Calculated properties

α-cristobalite SiO$_2$(101) surface with 4.9 single silanol groups per nm², band of the O-H stretch of OH bonded to Si and Zr (one mode per cell) at the reacting site before the step Zr-O-H* + HfCl4 → Zr-O-HfCl3* + HCl (earlier: ZrCl4 binds at O-H and loses Cl as HCl, then H2O replaces the grafted group's Cl with OH, releasing HCl (three times)), in-plane cell area of 1.6 nm² / r²SCAN+rVV10 / average length of the bonds undergoing the stretching vibration: 0.969 Å / longitudinal interatomic force constant (Cartesian IFC) of the bond: 46.5 eV/Å²
adsorbate-free β-Si$_3$N$_4$(0001) surface, band of the C-H stretch of CH3 bonded to Si (the lower in wavenumber of 2 such; one mode per cell) at the reacting site after the step SiMe3(NMe2) → SiMe3* + NMe2*, in-plane cell area of 1.5 nm² / PBEsol (remark: the product may have lower forms) / average length of the bonds undergoing the stretching vibration: 1.108 Å
otherwise clean Si0.75Ge0.25(001)-2×1, band of the Si-Cl stretch of Cl bonded to Si (one mode per cell) at the reacting site before the step Cl* + H* → HCl(g) (at neighbouring atoms of two dimers in one row (Si-Cl and Si-H)), in-plane cell area of 2.4 nm² / PBEsol / average length of the bonds undergoing the stretching vibration: 2.096 Å
clean Si(001)-2×1, band of the symmetric C-H stretch of CH3 bonded to Ge (one mode per cell) at the reacting site after the step GeH3CH3(g) → GeH2CH3* + H* (at the two atoms of one dimer (bare Si and bare Si)), 2.4 nm² cell / r²SCAN+rVV10 (remark: the product may have lower forms) / average length of the bonds undergoing the stretching vibration: 1.091 Å / longitudinal interatomic force constant (Cartesian IFC) of the bond: 30.8 eV/Å²
bare Rh(111), band of the antisymmetric Rh-Si stretch of SiH bonded to Cl and two Rh (one mode per cell) at the reacting site before the step SiH2Cl* → SiH2* + Cl* (earlier: SiH2Cl2 dissociates at its bond to Cl), 1.0 nm² cell / r²SCAN+rVV10 / average length of the bonds undergoing the stretching vibration: 2.272 Å / longitudinal interatomic force constant (Cartesian IFC) of the bond: 9.2 eV/Å² / band composition (share of the assigned motion): 59 %
bare (110)-oriented Mo, band of the symmetric C-H stretch of CH3 bonded to N (one mode per cell) at the reacting site after the step NMe2* → NMe* + CH3* (earlier: NMe2 is adsorbed alone), in-plane cell area of 1.1 nm² / PBEsol (remark: the product may have lower forms) / average length of the bonds undergoing the stretching vibration: 1.106 Å
SH/H-terminated Ge(100)-(2×1) (one of each per dimer, all SH on the same side of the dimer row), band of the antisymmetric C-H stretch of CH3 bonded to N (the higher in wavenumber of 2 such; 3 modes per cell) at the reacting site after the step S-H* + Hf(NMe2)4 → S-Hf(NMe2)3* + HNMe2, in-plane cell area of 1.3 nm² / r²SCAN+rVV10 (remark: the product may have lower forms) / average length of the bonds undergoing the stretching vibration: 1.093 Å / longitudinal interatomic force constant (Cartesian IFC) of the bond: 29.7 eV/Å²
4H-SiC(0001) with one Si–OH bond at every outermost Si atom, band of the antisymmetric Mo-O stretch of O bonded to Mo (mixed with the Si-O stretch of O bonded to Mo and Si; one mode per cell) at the reacting site after the step O-H* + MoO2Cl2 → O-MoO2Cl* + HCl, in-plane cell area of 1.0 nm² / r²SCAN+rVV10 (remark: an idealized termination; the product may have lower forms) / average length of the bonds undergoing the stretching vibration: 1.684 Å / longitudinal interatomic force constant (Cartesian IFC) of the bond: 48.5 eV/Å² / band composition (share of the assigned motion): 47 %
hydroxylated m-HfO$_2$(001) surface at a bridging OH coverage of 7.6 nm⁻², band of the O-H stretch of OH bonded to two Hf (3 modes per cell) at the reacting site before the step O-H* + MoO2Cl2 → O-MoO2Cl* + HCl, in-plane cell area of 1.1 nm² / r²SCAN+rVV10 / average length of the bonds undergoing the stretching vibration: 0.961 Å / longitudinal interatomic force constant (Cartesian IFC) of the bond: 49.6 eV/Å²
H-covered In0.5Ga0.5P(001)-2×2, band of the antisymmetric C-H stretch of CH3 bonded to Zn (2 modes per cell) at the reacting site after the step Zn(CH3)2(g) + H* → ZnCH3* + CH4(g) (at a surface P atom; with one H on each dimer), 1.3 nm² cell / rev-vdW-DF2 (remark: the product may have lower forms) / average length of the bonds undergoing the stretching vibration: 1.100 Å
TiN(111), with a full layer of O in the places of the next N, band of the symmetric Ti-O stretch of O bonded to three Ti (the lower in wavenumber of 2 such; 11 modes per cell), in-plane cell area of 0.9 nm² / r²SCAN+rVV10 (remark: an idealized termination) / average length of the bonds undergoing the stretching vibration: 1.957 Å / longitudinal interatomic force constant (Cartesian IFC) of the bond: 3.6 eV/Å²
a-InGaZnO$_4$ surface at a coverage of 6.9 OH/nm², band of the Si-H stretch of SiH2 bonded to two O (2 modes per cell) at the reacting site after the step O-SiH2(NHtBu)* + H2O → O-SiH2(OH)* + tBuNH2 (earlier: SiH2(NHtBu)2 binds at O-H and loses NHtBu as tBuNH2), in-plane cell area of 1.2 nm² / rev-vdW-DF2 (remark: one small patch, and a learned potential made the glass; the product may have lower forms) / average length of the bonds undergoing the stretching vibration: 1.491 Å